{"formula": "ordered Hg0.5Mg0.5Se", "sg": "P3m1", "xc": "hybrid DFT (HSE06)", "computed maximum gap around the Fermi energy [eV]": 1.237, "computed energy separation between the highest filled and lowest empty states [eV]": 1.237}
{"formula": "AlB3N4", "sg": "Pm", "xc": "DFT (LDA)", "computed maximum gap around the Fermi energy [eV]": 2.643, "computed energy separation between the highest filled and lowest empty states [eV]": 2.643}
{"formula": "Mg5ZnO6", "sg": "Cmmm", "case": "neutral Mg vacancy (site 3 of 3), 24-atom cell", "xc": "MS2", "computed maximum gap around the Fermi energy [eV]": 2.906, "computed energy separation between the highest filled and lowest empty states [eV]": 0.000}
{"formula": "CsLiSO4", "sg": "P63", "case": "Ba_Cs, 1 in 4", "xc": "HSE06@PBE", "computed maximum gap around the Fermi energy [eV]": 4.886, "computed energy separation between the highest filled and lowest empty states [eV]": 0.758, "total spin magnetic moment of the cell [Bohr magnetons]": 1, "largest on-site spin moment [Bohr magnetons]": 0.075}